{"compound": "Cs2KRbIn4O4", "space_group": "P1", "method": "HSE06", "K–neighbour distance averaged over the 3 closest atoms [Å]": 2.933}